Simulation summary

Within PBE, ScGa (space group Pm-3m) is found to have an elastic constant C44 of 65.19 GPa and a Poisson's ratio (Hill average) of 0.320.
Within MACE-MPA-0 (machine-learned potential), calcium tin titanium oxide (CaSnTi2O6) (space group P4/mmm) is found to have an elastic constant C44 of 84.56 GPa.
Within SevenNet-l3i5 (machine-learned potential), zirconium molybdenum nitride (ZrMoN2) (space group P-3m1) is found to have an elastic constant C44 of 110.3 GPa.
Within MACE-MPA-0+D3(BJ) (machine-learned potential), lead bismuth titanium oxide (PbBi2TiO6) (space group R3) is found to have an elastic constant C44 of 20.99 GPa, a Poisson's ratio (Hill average) of 0.412, a longitudinal speed of sound in a polycrystal of 3.405 km/s, a transverse speed of sound in a polycrystal of 1.314 km/s and an elastic Debye temperature of 179.4 K.